DFT results

When YPbPS (P4/mmm, No. 123) ((001) biaxial strain, ε_∥ = -4.5%, ε_⊥ = 0) is calculated with PW91, the energy relative to the unstrained structure is 72.75 meV atom⁻¹ and the mean in-plane stress (negative in compression) is -11.72 GPa.